K3Li2Nb5O15 [P4/mbm]
functional: r²SCAN
volume: 13 Å³/atom